Computed values

According to scalar-relativistic PBE0, an isolated system of one neutral tin atom and one neutral mercury atom (most stable electronic state found, E = 0 for the dissociated atoms) (remark: not checked against measurements) has an interaction potential at an internuclear distance of 0.4 Å of 8674.4 eV, an interaction potential at an internuclear distance of 0.45 Å of 6058.5 eV, an interaction potential at an internuclear distance of 0.5 Å of 4382.6 eV, an interaction potential at an internuclear distance of 0.6 Å of 2461.9 eV, an interaction potential at an internuclear distance of 0.7 Å of 1425.6 eV and an interaction potential at an internuclear distance of 0.8 Å of 849.3 eV.
At the scalar-relativistic LDA level, an isolated system of one neutral sodium atom and one neutral gold atom (most stable electronic state found, E = 0 for the dissociated atoms) (remark: not checked against measurements) shows an interaction potential at an internuclear distance of 2 Å of -1.585 eV and an interaction potential at an internuclear distance of 2.2 Å of -2.575 eV.
At the scalar-relativistic PBE0 level, an isolated system of one neutral lithium atom and one neutral krypton atom (most stable electronic state found, E = 0 for the dissociated atoms) (remark: not checked against measurements) shows an interaction potential at an internuclear distance of 0.1 Å of 7566.6 eV, an interaction potential at an internuclear distance of 0.125 Å of 5253.9 eV, an interaction potential at an internuclear distance of 0.15 Å of 3806.2 eV, an interaction potential at an internuclear distance of 0.2 Å of 2182.3 eV, an interaction potential at an internuclear distance of 0.25 Å of 1377.7 eV and an interaction potential at an internuclear distance of 0.3 Å of 940.2 eV.
At the scalar-relativistic MP2 level, an isolated system of one neutral chlorine atom and one neutral calcium atom (most stable electronic state found, E = 0 for the dissociated atoms) (remark: not checked against measurements) shows an interaction potential at an internuclear distance of 0.15 Å of 11746.0 eV, an interaction potential at an internuclear distance of 0.2 Å of 6745.5 eV, an interaction potential at an internuclear distance of 0.25 Å of 4316.4 eV, an interaction potential at an internuclear distance of 0.3 Å of 2941.4 eV, an interaction potential at an internuclear distance of 0.35 Å of 2018.9 eV and an interaction potential at an internuclear distance of 0.4 Å of 1431.4 eV.
According to scalar-relativistic Hartree-Fock, an isolated system of one neutral oxygen atom and one neutral tantalum atom (most stable electronic state found, E = 0 for the dissociated atoms) (remark: not checked against measurements) has an interaction potential at an internuclear distance of 0.5 Å of 857.4 eV, an interaction potential at an internuclear distance of 0.6 Å of 469.1 eV and an interaction potential at an internuclear distance of 0.7 Å of 261.1 eV.
According to scalar-relativistic CCSD(T), an isolated system of one neutral gold atom and one neutral thallium atom (most stable electronic state found, E = 0 for the dissociated atoms) (remark: not checked against measurements; lacks spin-orbit coupling, which matters here) has an interaction potential at an internuclear distance of 2 Å of 2.051 eV, an interaction potential at an internuclear distance of 2.2 Å of -1.318 eV and an interaction potential at an internuclear distance of 2.4 Å of -2.591 eV.
At the scalar-relativistic MP2 level, an isolated system of one neutral nickel atom and one neutral antimony atom (most stable electronic state found, E = 0 for the dissociated atoms) (remark: not checked against measurements; far from CCSD(T), as second order isn't enough) shows an interaction potential at an internuclear distance of 1.5 Å of 12.41 eV, an interaction potential at an internuclear distance of 1.6 Å of 6.011 eV and an interaction potential at an internuclear distance of 1.8 Å of -0.695 eV.
At the scalar-relativistic CCSD(T) level, an isolated system of one neutral rubidium atom and one neutral bismuth atom (most stable electronic state found, E = 0 for the dissociated atoms) (remark: not checked against measurements; lacks spin-orbit coupling, which matters here) shows an interaction potential at an internuclear distance of 1.1 Å of 192.8 eV, an interaction potential at an internuclear distance of 1.2 Å of 131.2 eV, an interaction potential at an internuclear distance of 1.3 Å of 90.76 eV, an interaction potential at an internuclear distance of 1.4 Å of 63.42 eV, an interaction potential at an internuclear distance of 1.5 Å of 44.55 eV and an interaction potential at an internuclear distance of 1.6 Å of 31.39 eV.
According to scalar-relativistic MP2, an isolated pair of neutral V and Pd atoms (lowest electronic state found, relative to the separate atoms) (remark: not checked against measurements; far from CCSD(T), as second order isn't enough) has an interaction potential at an internuclear distance of 1.4 Å of 12.12 eV and an interaction potential at an internuclear distance of 1.5 Å of 5.880 eV.
According to scalar-relativistic MP2, an isolated system of one neutral potassium atom and one neutral zirconium atom (most stable electronic state found, E = 0 for the dissociated atoms) (remark: not checked against measurements) has an interaction potential at an internuclear distance of 0.9 Å of 204.6 eV, an interaction potential at an internuclear distance of 1 Å of 133.9 eV, an interaction potential at an internuclear distance of 1.1 Å of 90.25 eV, an interaction potential at an internuclear distance of 1.2 Å of 61.54 eV, an interaction potential at an internuclear distance of 1.3 Å of 42.42 eV and an interaction potential at an internuclear distance of 1.4 Å of 29.51 eV.
According to scalar-relativistic PBE0, an isolated system of one neutral titanium atom and one neutral iron atom (most stable electronic state found, E = 0 for the dissociated atoms) (remark: not checked against measurements) has an interaction potential at an internuclear distance of 1.1 Å of 25.82 eV, an interaction potential at an internuclear distance of 1.2 Å of 12.56 eV, an interaction potential at an internuclear distance of 1.3 Å of 5.137 eV, an interaction potential at an internuclear distance of 1.4 Å of 1.333 eV and an interaction potential at an internuclear distance of 1.5 Å of -0.338 eV.
At the scalar-relativistic Hartree-Fock level, an isolated system of one neutral silicon atom and one neutral germanium atom (most stable electronic state found, E = 0 for the dissociated atoms) (remark: not checked against measurements) shows an interaction potential at an internuclear distance of 1.1 Å of 46.72 eV, an interaction potential at an internuclear distance of 1.2 Å of 31.59 eV, an interaction potential at an internuclear distance of 1.3 Å of 21.27 eV, an interaction potential at an internuclear distance of 1.4 Å of 14.06 eV, an interaction potential at an internuclear distance of 1.5 Å of 9.016 eV and an interaction potential at an internuclear distance of 1.6 Å of 5.567 eV.
At the scalar-relativistic Hartree-Fock level, an isolated system of one neutral technetium atom and one neutral lutetium atom (most stable electronic state found, E = 0 for the dissociated atoms) (remark: not checked against measurements) shows an interaction potential at an internuclear distance of 1.4 Å of 32.43 eV, an interaction potential at an internuclear distance of 1.5 Å of 21.04 eV, an interaction potential at an internuclear distance of 1.6 Å of 13.55 eV, an interaction potential at an internuclear distance of 1.8 Å of 6.055 eV and an interaction potential at an internuclear distance of 2 Å of 2.666 eV.
At the scalar-relativistic r²SCAN level, an isolated system of one neutral rubidium atom and one neutral technetium atom (most stable electronic state found, E = 0 for the dissociated atoms) (remark: not checked against measurements; r2SCAN's free Tc atom has a configuration that isn't the lowest in CCSD(T)) shows an interaction potential at an internuclear distance of 2.8 Å of -0.539 eV.
According to scalar-relativistic MP2, the isolated neutral Al–Al diatomic system (most stable electronic state found, E = 0 for the dissociated atoms) (remark: not checked against measurements) has an interaction potential at an internuclear distance of 0.35 Å of 1117.3 eV, an interaction potential at an internuclear distance of 0.4 Å of 816.4 eV, an interaction potential at an internuclear distance of 0.45 Å of 624.0 eV, an interaction potential at an internuclear distance of 0.5 Å of 495.1 eV, an interaction potential at an internuclear distance of 0.6 Å of 291.2 eV and an interaction potential at an internuclear distance of 0.7 Å of 171.1 eV.
According to scalar-relativistic LDA, an isolated system of one neutral niobium atom and one neutral xenon atom (most stable electronic state found, E = 0 for the dissociated atoms) (remark: not checked against measurements) has an interaction potential at an internuclear distance of 1.4 Å of 59.23 eV, an interaction potential at an internuclear distance of 1.5 Å of 40.25 eV, an interaction potential at an internuclear distance of 1.6 Å of 27.28 eV, an interaction potential at an internuclear distance of 1.8 Å of 12.36 eV, an interaction potential at an internuclear distance of 2 Å of 5.076 eV and an interaction potential at an internuclear distance of 2.2 Å of 1.690 eV.
At the scalar-relativistic MP2 level, an isolated system of one neutral neon atom and one neutral thallium atom (most stable electronic state found, E = 0 for the dissociated atoms) (remark: not checked against measurements; lacks spin-orbit coupling, which matters here) shows an interaction potential at an internuclear distance of 1.5 Å of 12.50 eV, an interaction potential at an internuclear distance of 1.6 Å of 8.326 eV, an interaction potential at an internuclear distance of 1.8 Å of 3.794 eV, an interaction potential at an internuclear distance of 2 Å of 1.772 eV, an interaction potential at an internuclear distance of 2.2 Å of 0.832 eV and an interaction potential at an internuclear distance of 2.4 Å of 0.384 eV.
At the scalar-relativistic CCSD(T) level, an isolated system of one neutral hydrogen atom and one neutral helium atom (most stable electronic state found, E = 0 for the dissociated atoms) (remark: not checked against measurements) shows an interaction potential at an internuclear distance of 0.25 Å of 39.14 eV, an interaction potential at an internuclear distance of 0.3 Å of 26.81 eV, an interaction potential at an internuclear distance of 0.35 Å of 19.27 eV, an interaction potential at an internuclear distance of 0.4 Å of 14.48 eV, an interaction potential at an internuclear distance of 0.45 Å of 11.33 eV and an interaction potential at an internuclear distance of 0.5 Å of 9.144 eV.
According to scalar-relativistic CCSD(T), an isolated system of one neutral helium atom and one neutral palladium atom (most stable electronic state found, E = 0 for the dissociated atoms) (remark: not checked against measurements) has an interaction potential at an internuclear distance of 1.3 Å of 2.781 eV, an interaction potential at an internuclear distance of 1.4 Å of 1.548 eV, an interaction potential at an internuclear distance of 1.5 Å of 0.844 eV, an interaction potential at an internuclear distance of 1.6 Å of 0.454 eV, an interaction potential at an internuclear distance of 1.8 Å of 0.135 eV and an interaction potential at an internuclear distance of 2 Å of 0.052 eV.
According to scalar-relativistic Hartree-Fock, an isolated system of one neutral zirconium atom and one neutral tin atom (most stable electronic state found, E = 0 for the dissociated atoms) (remark: not checked against measurements) has an interaction potential at an internuclear distance of 2.2 Å of 2.018 eV and an interaction potential at an internuclear distance of 2.4 Å of 0.364 eV.
At the scalar-relativistic ωB97M-V level, an isolated pair of neutral Sr and Lu atoms (lowest electronic state found, relative to the separate atoms) (remark: not checked against measurements) shows an interaction potential at an internuclear distance of 0.35 Å of 9166.0 eV, an interaction potential at an internuclear distance of 0.4 Å of 6265.9 eV, an interaction potential at an internuclear distance of 0.45 Å of 4419.0 eV, an interaction potential at an internuclear distance of 0.5 Å of 3168.2 eV, an interaction potential at an internuclear distance of 0.6 Å of 1655.6 eV and an interaction potential at an internuclear distance of 0.7 Å of 931.3 eV.
According to scalar-relativistic MP2, an isolated pair of neutral He and Pb atoms (lowest electronic state found, relative to the separate atoms) (remark: not checked against measurements) has an interaction potential at an internuclear distance of 0.1 Å of 9939.5 eV, an interaction potential at an internuclear distance of 0.125 Å of 6761.2 eV, an interaction potential at an internuclear distance of 0.15 Å of 4804.3 eV, an interaction potential at an internuclear distance of 0.2 Å of 2674.9 eV, an interaction potential at an internuclear distance of 0.25 Å of 1658.4 eV and an interaction potential at an internuclear distance of 0.3 Å of 1103.9 eV.
At the scalar-relativistic Hartree-Fock level, an isolated pair of neutral V and Rh atoms (lowest electronic state found, relative to the separate atoms) (remark: not checked against measurements) shows an interaction potential at an internuclear distance of 0.25 Å of 10591.2 eV, an interaction potential at an internuclear distance of 0.3 Å of 6950.5 eV, an interaction potential at an internuclear distance of 0.35 Å of 4653.4 eV, an interaction potential at an internuclear distance of 0.4 Å of 3251.4 eV, an interaction potential at an internuclear distance of 0.45 Å of 2337.9 eV and an interaction potential at an internuclear distance of 0.5 Å of 1720.3 eV.
At the scalar-relativistic LDA level, an isolated system of one neutral neon atom and one neutral chlorine atom (most stable electronic state found, E = 0 for the dissociated atoms) (remark: not checked against measurements) shows an interaction potential at an internuclear distance of 0.125 Å of 8759.2 eV, an interaction potential at an internuclear distance of 0.15 Å of 6455.8 eV, an interaction potential at an internuclear distance of 0.2 Å of 3801.8 eV, an interaction potential at an internuclear distance of 0.25 Å of 2389.6 eV, an interaction potential at an internuclear distance of 0.3 Å of 1586.6 eV and an interaction potential at an internuclear distance of 0.35 Å of 1109.7 eV.
At the scalar-relativistic ωB97M-V level, an isolated pair of neutral Be and Fe atoms (lowest electronic state found, relative to the separate atoms) (remark: not checked against measurements) shows an interaction potential at an internuclear distance of 1.4 Å of 2.829 eV, an interaction potential at an internuclear distance of 1.5 Å of 1.846 eV, an interaction potential at an internuclear distance of 1.6 Å of 1.432 eV, an interaction potential at an internuclear distance of 1.8 Å of 0.322 eV and an interaction potential at an internuclear distance of 2 Å of -0.055 eV.
According to scalar-relativistic ωB97M-V, an isolated system of one neutral bromine atom and one neutral iodine atom (most stable electronic state found, E = 0 for the dissociated atoms) (remark: not checked against measurements) has an interaction potential at an internuclear distance of 1.3 Å of 70.38 eV, an interaction potential at an internuclear distance of 1.4 Å of 47.18 eV, an interaction potential at an internuclear distance of 1.5 Å of 31.01 eV, an interaction potential at an internuclear distance of 1.6 Å of 19.80 eV, an interaction potential at an internuclear distance of 1.8 Å of 6.861 eV and an interaction potential at an internuclear distance of 2 Å of 1.038 eV.
At the scalar-relativistic LDA level, an isolated system of one neutral aluminum atom and one neutral argon atom (most stable electronic state found, E = 0 for the dissociated atoms) (remark: not checked against measurements) shows an interaction potential at an internuclear distance of 0.9 Å of 104.6 eV, an interaction potential at an internuclear distance of 1 Å of 73.45 eV, an interaction potential at an internuclear distance of 1.1 Å of 50.49 eV, an interaction potential at an internuclear distance of 1.2 Å of 34.04 eV, an interaction potential at an internuclear distance of 1.3 Å of 22.75 eV and an interaction potential at an internuclear distance of 1.4 Å of 15.19 eV.
According to scalar-relativistic MP2, an isolated system of one neutral selenium atom and one neutral bromine atom (most stable electronic state found, E = 0 for the dissociated atoms) (remark: not checked against measurements) has an interaction potential at an internuclear distance of 1.2 Å of 61.68 eV, an interaction potential at an internuclear distance of 1.3 Å of 39.66 eV, an interaction potential at an internuclear distance of 1.4 Å of 24.77 eV, an interaction potential at an internuclear distance of 1.5 Å of 14.78 eV, an interaction potential at an internuclear distance of 1.6 Å of 8.162 eV and an interaction potential at an internuclear distance of 1.8 Å of 1.078 eV.
According to scalar-relativistic PBE0, an isolated system of one neutral xenon atom and one neutral lanthanum atom (most stable electronic state found, E = 0 for the dissociated atoms) (remark: not checked against measurements) has an interaction potential at an internuclear distance of 3.75 Å of 0.015 eV.
According to scalar-relativistic CCSD(T), an isolated pair of neutral S and Tl atoms (lowest electronic state found, relative to the separate atoms) (remark: not checked against measurements) has an interaction potential at an internuclear distance of 0.5 Å of 1859.8 eV, an interaction potential at an internuclear distance of 0.6 Å of 1053.9 eV, an interaction potential at an internuclear distance of 0.7 Å of 632.1 eV, an interaction potential at an internuclear distance of 0.8 Å of 382.4 eV and an interaction potential at an internuclear distance of 0.9 Å of 234.8 eV.
At the scalar-relativistic ωB97M-V level, an isolated system of one neutral niobium atom and one neutral molybdenum atom (most stable electronic state found, E = 0 for the dissociated atoms) (remark: not checked against measurements) shows an interaction potential at an internuclear distance of 0.7 Å of 840.8 eV, an interaction potential at an internuclear distance of 0.8 Å of 508.7 eV, an interaction potential at an internuclear distance of 0.9 Å of 302.8 eV, an interaction potential at an internuclear distance of 1 Å of 178.9 eV, an interaction potential at an internuclear distance of 1.1 Å of 105.4 eV and an interaction potential at an internuclear distance of 1.2 Å of 61.20 eV.
According to scalar-relativistic Hartree-Fock, an isolated system of one neutral molybdenum atom and one neutral technetium atom (most stable electronic state found, E = 0 for the dissociated atoms) (remark: not checked against measurements) has an interaction potential at an internuclear distance of 0.7 Å of 885.5 eV, an interaction potential at an internuclear distance of 0.8 Å of 526.9 eV, an interaction potential at an internuclear distance of 0.9 Å of 309.5 eV, an interaction potential at an internuclear distance of 1 Å of 183.3 eV, an interaction potential at an internuclear distance of 1.1 Å of 110.0 eV and an interaction potential at an internuclear distance of 1.2 Å of 66.79 eV.